First-principles data

With PBEsol, we obtain for Ca2RuZnO6 (space group I4/m) a magnetization M of 0.20 μB per atom.

Calculations on Nb2VAu (space group Ama2) with r²SCAN yield a magnetization M of 0.34 μB per atom.